{"formula": "SnAuAg3", "sg": "Cm", "xc": "MACE-MPA-0 (machine-learned potential)", "bulk modulus B [GPa]": 76}